First-principles data

We ran HSE06 on Cu3PO4F3 (R3) and found that its calculated VBM–CBM gap is 4.03 eV. When cesium copper fluoride (CsCuF4) (I4/mcm) is calculated with HSE06, the calculated VBM–CBM gap is 4.16 eV. When sodium copper titanium selenide (Na2Cu2TiSe4) (C2/m) is calculated with r²SCAN, the calculated VBM–CBM gap is 0.00 eV. When Ba2LuNpO6 (Fm-3m) is calculated with HSE06, the calculated VBM–CBM gap is 3.03 eV. When Sn3B4O9 (P21/c) is calculated with HSE06, the calculated VBM–CBM gap is 3.69 eV. We ran HSE06 on K4Au2SbP (Amm2) and found that its calculated VBM–CBM gap is 1.51 eV. We ran r²SCAN+U on lithium copper iron oxide (Li4Cu3FeO8) (R-3m) and found that its calculated VBM–CBM gap is 0.78 eV. We ran HSE06 on rubidium gold oxide (Rb5Au3O2) (Pbam) and found that its calculated VBM–CBM gap is 1.99 eV. When intermetallic Ni2PtSn (Fm-3m) is calculated with r²SCAN, the calculated VBM–CBM gap is 0.00 eV. We ran r²SCAN+U on molybdenum oxide (Mo4O11) (Cc) and found that its calculated VBM–CBM gap is 0.68 eV. We ran HSE06 on BaV2O4(SeO3)2·H2O (P21/c) and found that its calculated VBM–CBM gap is 2.62 eV. We ran GW (G0W0 from r²SCAN) on strontium magnesium antimonide (SrMg2Sb2) (P-3m1) and found that its calculated VBM–CBM gap is 1.95 eV. When Cd2SbP2I (C2/c) is calculated with HSE06, the calculated VBM–CBM gap is 1.99 eV. We ran r²SCAN+rVV10 on C8H11N5O4 (P-1) and found that its calculated VBM–CBM gap is 3.56 eV. We ran HSE06 on yttrium platinum phosphide (YPt3P) (I4mm) and found that its calculated VBM–CBM gap is 0.00 eV. When AlIr2NiZr3Mg2 (Amm2) is calculated with r²SCAN, the calculated VBM–CBM gap is 0.00 eV. When ZrSrSi3O9 (P-6c2) is calculated with HSE06, the calculated VBM–CBM gap is 6.52 eV. When Zn3Cs2SiP4 (C222) is calculated with r²SCAN, the calculated VBM–CBM gap is 0.75 eV. We ran HSE06 on sodium iron technetium fluoride (Na2FeTcF8) (Cmmm) and found that its calculated VBM–CBM gap is 2.22 eV. We ran HSE06 on K3BaPu2O9 (Cm) and found that its calculated VBM–CBM gap is 2.48 eV. We ran r²SCAN on lanthanum palladium oxide (La2PdO2) (I4/mmm) and found that its calculated VBM–CBM gap is 0.51 eV. We ran HSE06 on MgSr2AsP (Cmc21) and found that its calculated VBM–CBM gap is 1.81 eV. When intermetallic MgHfPt2Al2 (P-3m1) is calculated with r²SCAN, the calculated VBM–CBM gap is 0.00 eV. When cesium cerium silver sulfide (Cs2CeAg2S4) (C2/m) is calculated with HSE06, the calculated VBM–CBM gap is 1.44 eV.